Simulation summary

trigonal AuCuGe2 in #164, (10-10)-oriented surface, t_film = 13.7 Å by DFT-PBE (remark: doubtful) -> density of states within about 0.2 eV of the Fermi energy 0.358 states/eV per atom